Calculated properties

PBEsol predicts that delta-HfN (+5.4% shear strain between [110] and [001]) (remark: doubtful) has a strain energy of 11.51 meV atom⁻¹.

LDA gives monoclinic Ag5Sn (space group No. 5) (-3% biaxial strain in the (100) plane) (remark: doubtful) a strain energy of 15.25 meV atom⁻¹.